## reactant complex of the gas-phase reaction Hf(CH3O)(MeCp)2(CH3) + B(OH)(OSiH3)2 → Hf(OB(OSiH3)2)(CH3O)(MeCp)2 + CH4, singlet; second reactant: a molecular model of boron's hydroxyl; surface modeled: silica
ωB97X-D3(BJ) results
r(Hf–C) of the scissile bond: 2.29 Å
Mayer bond order of the reaction's scissile Hf–C bond: 1.04
r(H–O) of the scissile bond: 0.96 Å
Mayer bond order of the reaction's scissile H–O bond: 0.88
Hf-O bond distance (bond that forms during the reaction): 2.23 Å
Hf-O Mayer bond order (bond formed by the reaction): 0.38